We ran DFT-r2SCAN on the Σ33 (225)[1-10] symmetric tilt grain boundary in fcc Au (remark: not checked against measurements; a lower structure may exist; may depend on the cell's size) and found that its ideal work of separation referenced to relaxed pristine surfaces is 1.83 J/m^2.
When the Σ33 (441)[1-10] symmetric tilt grain boundary in fcc Al is calculated with DFT-r2SCAN (remark: not checked against measurements), the ideal work of separation referenced to relaxed pristine surfaces is 1.62 J/m^2 and the work of separation of the perfect crystal along the grain boundary planes is 2.21 J/m^2.
When the Σ59 (7-13)[11-2] symmetric tilt grain boundary in rock-salt MgO is calculated with DFT-r2SCAN (remark: not checked against measurements), the ideal work of separation referenced to relaxed pristine surfaces is 2.63 J/m^2 and the work of separation of the perfect crystal along the grain boundary planes is 4.92 J/m^2.
When the Σ25 (710)[001] symmetric tilt grain boundary in rock-salt TiN is calculated with DFT-r2SCAN (remark: not checked against measurements), the ideal work of separation referenced to relaxed pristine surfaces is 1.40 J/m^2 and the work of separation of the perfect crystal along the grain boundary planes is 3.45 J/m^2.
When the SnO2 (rutile) (201)[010] STGB is calculated with DFT-r2SCAN (remark: not checked against measurements; may depend on the cell's size), the ideal work of separation referenced to relaxed pristine surfaces is 1.60 J/m^2.
We ran DFT-r2SCAN on the Σ53 (6-41)[11-2] symmetric tilt grain boundary in bcc Ta (remark: not checked against measurements; may depend on the cell's size) and found that its ideal work of separation referenced to relaxed pristine surfaces is 4.11 J/m^2.
When the (22-41)[1-100] symmetric tilt grain boundary in AlB2-type TiB2 is calculated with DFT-r2SCAN (remark: not checked against measurements), the ideal work of separation referenced to relaxed pristine surfaces is 5.52 J/m^2 and the work of separation of the perfect crystal along the grain boundary planes is 8.29 J/m^2.
We ran DFT-r2SCAN on the Σ27 (115)[1-10] symmetric tilt grain boundary in rock-salt HfN (remark: not checked against measurements) and found that its ideal work of separation referenced to relaxed pristine surfaces is 2.31 J/m^2 and its work of separation of the perfect crystal along the grain boundary planes is 4.06 J/m^2.
When the (33-61) twin interface in TaN (WC type) is calculated with DFT-r2SCAN (remark: not checked against measurements), the ideal work of separation referenced to relaxed pristine surfaces is 3.95 J/m^2 and the work of separation of the perfect crystal along the grain boundary planes is 6.83 J/m^2.
We ran DFT-r2SCAN on the Σ27 (552)[1-10] symmetric tilt grain boundary in bcc Nb (remark: not checked against measurements) and found that its ideal work of separation referenced to relaxed pristine surfaces is 3.65 J/m^2 and its work of separation of the perfect crystal along the grain boundary planes is 4.87 J/m^2.